crystal & symmetry & case & method & remark & avg. transverse strain ε$_{T}$ [%] \\
\hline
ZnO & - & under uniaxial strain of -1.6% in the [1-100] direction & PBE & - & 0.557 \\
LiNbO$_{2}$ & P6$_{3}$/mmc & under uniaxial strain of -1.2% in the [0001] direction & PBEsol & - & 0.099 \\
MnNi$_{3}$ & P4/mmm & under uniaxial strain of +1.6% in the [001] direction & PBE & - & -0.572 \\
Pb$_{11}$Bi & Pmm2 & under uniaxial strain of +0.8% in the [001] direction & PBEsol & doubtful: the k-mesh, or the interpolation on it, may be too coarse & -0.222 \\
tetragonal NbRu & - & under uniaxial strain of -1.2% in the [110] direction & PBEsol & - & 0.482 \\
In$_{2}$AlAs$_{3}$ & I-4m2 & under uniaxial strain of -1% in the [110] direction & r²SCAN & - & 0.349 \\
t-ZrO$_{2}$ & - & under uniaxial strain of +1.5% in the [110] direction & PBEsol & - & -0.284 \\
SnGe6C & P3m1 & +1% uniaxial strain along [0001] & r²SCAN & - & -0.132 \\
Sc$_{4}$InAl$_{2}$N$_{7}$ & R3m & under uniaxial strain of +1.5% in the [1-100] direction & PBE & - & -0.343 \\
ScInGa$_{2}$O$_{6}$ & R3 & under uniaxial strain of -2% in the [1-100] direction & PBEsol & - & 0.712 \\
MoCoSi & P-62m & under uniaxial strain of +0.75% in the [11-20] direction & PBE & - & -0.234 \\
Sc$_{3}$Al$_{2}$N$_{5}$ & R-3m & under uniaxial strain of -1% in the [0001] direction & PBEsol & - & 0.169 \\